With r2SCAN, we obtain for Ni3PtO8 in P-3m1 (remark: doubtful: it includes the strain energy of another functional's geometry) an excess enthalpy over a mechanical mixture of P-3m1 NiO2 and P-3m1 PtO2 of 22.70 meV per atom.